Computed values

Calculations on single K atom on freestanding 1H-phase NbS2 monolayer with two S vacancies on opposite faces at nearest sites (transition state for permeation through the layer) with rev-vdW-DF2 yield a sheet deformation energy of 2.59 eV. Calculations on one Ti atom on free-standing monolayer 1H-MoS2 with three empty S columns about one ring (at the transition state for passing through) with r²SCAN+rVV10 yield a sheet deformation energy of 1.44 eV. With r²SCAN+rVV10, we obtain for one Mo atom on free-standing monolayer 1H-MoSe2 with two Se vacancies, one in each face and as close as they can be (at the transition state for passing through) a sheet deformation energy of 3.05 eV. Calculations on K single atom on free-standing 1L 1T-PtSe2 with one V_Pt (transition state for permeation through the layer) with r²SCAN+rVV10 (remark: the highest hop lies on one face, not in the crossing) yield a sheet deformation energy of 1.73 eV. Calculations on one Co atom on free-standing pristine monolayer 1H-MoSe2 (at the transition state for passing through) with r²SCAN+rVV10 yield a sheet deformation energy of 0.57 eV. With r²SCAN+rVV10, we obtain for single Sb atom on freestanding monolayer 1H-MoSe2 with one Mo and three adjacent Se atoms removed from the upper face (transition state for permeation through the layer) a sheet deformation energy of 1.74 eV. Calculations on lone yttrium atom on a free-standing one-layer 1H-MoS2 membrane with one missing S atom in the top face (transition state for permeation through the layer) with r²SCAN+rVV10 yield a sheet deformation energy of 7.32 eV. With r²SCAN+rVV10, we obtain for one Ne atom on free-standing monolayer h-BN with a divacancy (at the penetration transition state) (remark: bonds of the sheet break open) a deformation energy E_def of the sheet of 2.36 eV and a net magnetic moment of 0.00 μ_B. With r²SCAN+rVV10, we obtain for isolated Rh atom on a suspended pristine 1T-TiS2 monolayer (transition state for permeation through the layer) a sheet deformation energy of 2.75 eV. With r²SCAN+rVV10, we obtain for one Ru atom on suspended single-layer h-BN with a double vacancy (transition state for permeation through the layer) (remark: the saddle is unconfirmed) a sheet deformation energy of 1.39 eV. Calculations on a lone cobalt (Co) atom on free-standing monolayer h-BN with a six-atom vacancy (one ring) singly H-terminated at each of 6 rim atoms (transition state for permeation through the layer) with r²SCAN+rVV10 yield a sheet deformation energy of 0.95 eV. With r²SCAN+rVV10, we obtain for lone Ta atom on a substrate-free pristine 1H-MoS2 single layer (transition state for permeation through the layer) a sheet deformation energy of 9.54 eV. Calculations on lone Nb atom on a substrate-free pristine 1H-WSe2 single layer (transition state for permeation through the layer) with r²SCAN+rVV10 yield a sheet deformation energy of 3.19 eV. Calculations on one Au atom on free-standing monolayer 1H-MoS2 with O substituting both S atoms of one column (transition state for permeation through the layer) with r²SCAN+rVV10 yield a sheet deformation energy of 7.48 eV. Calculations on single Mg atom on freestanding 1H-phase TaS2 monolayer with two S vacancies on opposite faces at nearest sites (transition state for permeation through the layer) with rev-vdW-DF2 yield a sheet deformation energy of 2.79 eV. Calculations on isolated Re atom on a suspended pristine 1T-PtSe2 monolayer (transition state for permeation through the layer) with r²SCAN+rVV10 yield a sheet deformation energy of 5.36 eV. Calculations on one Mo atom on free-standing pristine monolayer MoS2 in the 1H phase, under 4% biaxial tension (transition state for permeation through the layer) with r²SCAN+rVV10 yield a sheet deformation energy of 6.31 eV. With r²SCAN+rVV10, we obtain for single Sc atom on a freestanding h-BN monolayer with a tetravacancy made by removing one nitrogen atom and its three nearest neighbours (transition state for permeation through the layer) a sheet deformation energy of 1.14 eV. With r²SCAN+rVV10, we obtain for a single He atom on a freestanding h-BN monolayer with one B vacancy (at the penetration transition state) a deformation energy E_def of the sheet of 0.65 eV, a net magnetic moment of 1 μ_B, a size of the largest atomic moment that opposes the main one (in its PAW sphere) of 0.65 μB and a size of the largest atomic moment (in its PAW sphere) of 0.66 μB. With r²SCAN+rVV10, we obtain for one Pd atom on free-standing monolayer GaS with one S vacancy in the upper face (at the transition state for passing through) a sheet deformation energy of 1.29 eV. With r²SCAN+rVV10, we obtain for single Cs atom on freestanding 1H-phase MoS2 monolayer with two S vacancies on opposite faces at nearest sites (transition state for permeation through the layer) a sheet deformation energy of 5.91 eV. With r²SCAN+rVV10, we obtain for one Ta atom on free-standing pristine monolayer 1T-TiS2 (at the transition state for passing through) a sheet deformation energy of 5.21 eV. Calculations on one Au atom on suspended single-layer h-BN with a double vacancy (transition state for permeation through the layer) with r²SCAN+rVV10 yield a sheet deformation energy of 1.28 eV. With r²SCAN+rVV10, we obtain for single Ta atom on freestanding monolayer h-BN with one N vacancy (transition state for permeation through the layer) a sheet deformation energy of 8.53 eV. With r²SCAN+rVV10, we obtain for lone Sb atom on a substrate-free pristine 1H-MoS2 single layer (transition state for permeation through the layer) a sheet deformation energy of 8.70 eV. Calculations on one Ca atom on free-standing pristine monolayer 1H-MoS2 (at the transition state for passing through) with r²SCAN+rVV10 yield a sheet deformation energy of 7.93 eV. With r²SCAN+rVV10, we obtain for one Zn atom on suspended single-layer 1H-MoS2 with a pair of neighbouring V_S in the upper face (transition state for permeation through the layer) a sheet deformation energy of 4.95 eV. Calculations on isolated Ni atom on a suspended pristine 1T-HfSe2 monolayer (transition state for permeation through the layer) with r²SCAN+rVV10 yield a sheet deformation energy of 1.83 eV. With rev-vdW-DF2, we obtain for lone lead atom on a free-standing one-layer 1H-TaS2 membrane with one missing S atom in the top face (transition state for permeation through the layer) a sheet deformation energy of 5.74 eV. With r²SCAN+rVV10, we obtain for one Rh atom on suspended single-layer h-BN with a double vacancy (transition state for permeation through the layer) a sheet deformation energy of 1.28 eV. Calculations on single Sb atom on Se-deficient freestanding monolayer 1T-PtSe2, with a closest pair of Se atoms removed from the top and bottom surfaces (transition state for permeation through the layer) with r²SCAN+rVV10 yield a sheet deformation energy of 2.65 eV. With r²SCAN+rVV10, we obtain for one W atom on free-standing monolayer 1H-WSe2 with two Se vacancies, one in each face and as close as they can be (at the transition state for passing through) a sheet deformation energy of 4.34 eV.